Computed values

compound, symmetry, case, method, remark, result
Cd3S2Te, Fdd2, "(010) surface, 19.2 Å film", HISS+SOC, doubtful: it includes the strain energy of another functional's geometry, surface energy 0.3 J m⁻²
KBH4, P42/nmc, "substitutional Zn impurity at the B site, 1 in every 8 substituted", DD-RSH-CAM, -, total spin moment ms of the cell 1 Bohr magnetons; maximum local spin moment 0.154 Bohr magnetons
Ca2RhPdN, P4/mmm, "neutral Pd-on-Ca antisite, 40-atom cell, from the pure elements", r2SCAN+SOC, doubtful: it includes the strain energy of another functional's geometry, E_form 2.4 eV
RbBeF3, P212121, "(001) surface, 6.3 Å film", SCAN+rVV10, -, calculated min. direct gap 7.247 eV
YAlSi2, P-3m1, "(10-11) facet, 6.7 Å slab", PBEsol, -, surface energy 1.6 J m⁻²
Cs2Li2ThSe4, C2/m, "neutral Li-on-Se antisite (3-fold site), 27-atom cell, from the pure elements", PBEsol, -, E_form 5.1 eV
Sn3GeSi2, I-4m2, "neutral Ge vacancy, 30-atom cell, from the pure elements", PET-OMat-S (machine-learned potential), -, E_form 1.6 eV
Sc2Ga3AlN6, Cmmm, "(010) facet, 12.8 Å slab", PBEsol, -, surface energy 0.9 J m⁻²
Mn4GaC2As, P-6m2, "(11-20) facet, 5.8 Å slab", HSE06, -, density of states within about 0.2 eV of the Fermi energy 0.298 states/eV per atom; degree of spin polarisation around EF -13.22 %; maximum local spin moment 3.172 Bohr magnetons
Sc2CoGa, Fm-3m, -, LDA, not the ground state, net magnetic moment μ 0.0 μ_B/atom
MgPt2Ga, P4/mmm, "Ag substituting for Pt, 1 in 16", PBEsol, -, density of states within about 0.4 eV of the Fermi energy 0.285 states/eV per atom
CoNiZnGe, F-43m, "neutral Ge-on-Co antisite, 32-atom cell", PBEsol+DMFT, -, maximum long-time d-shell magnetic moment in the paramagnetic phase 0.305 Bohr magnetons; maximum equal-time d-shell moment 1.350 Bohr magnetons
La2AgGa2, C2/m, "neutral B interstitial, 30-atom cell", PBEsol, -, density of states within about 0.4 eV of the Fermi energy 0.769 states/eV per atom
LiRuF6, P312, "neutral F vacancy defect, supercell size: 24 atoms", HSE06, doubtful, calculated widest DOS gap near the Fermi level EF 1.588 eV
PdAu3, P63/mmc, "Li substituting for Pd, 1 in 6", PBEsol+DMFT, -, maximum long-time d-shell magnetic moment in the paramagnetic phase 0.012 Bohr magnetons; maximum equal-time d-shell moment 0.622 Bohr magnetons
W2RuNi, -, "(100) film, about 8 Å thick ({110} on the underlying tetragonal axes)", vdW-DF3-opt2, -, E_vac − EF 4.8 eV